First-principles data

According to r2SCAN, Mg segregant at the coincidence interface between Cu(111) and β-Si3N4(0001) (minimum-energy site, areal solute density 1/0.50 nm⁻², commensurate 9:1 surface cells, θ = 0°, ε(Si3N4) = -0.3%, -0.3%) (remark: an idealized interface, with no sites tried inside the Si3N4) has a shortest Mg-N distance from the solute of 2.03 Å, a shortest Mg-Cu distance from the solute of 2.53 Å, a shortest Mg-Si distance from the solute of 2.80 Å, a Bader charge of the Mg solute of 1.63 e and a Voronoi volume of the Mg solute of 13.7 Å³.
According to r2SCAN, Mg segregant at the coincidence interface between Mo(110) and β-Si3N4(0001) (minimum-energy site, areal solute density 1/1.05 nm⁻², commensurate 15:2 surface cells, θ = 19.5°, ε(Si3N4) = 3.6%, 1.5%) (remark: an idealized interface, with no sites tried inside the Si3N4) has a shortest Mg-N distance from the solute of 2.13 Å, a shortest Mg-Mo distance from the solute of 2.67 Å, a shortest Mg-Si distance from the solute of 2.70 Å, a Bader charge of the Mg solute of 1.66 e and a Voronoi volume of the Mg solute of 15.1 Å³.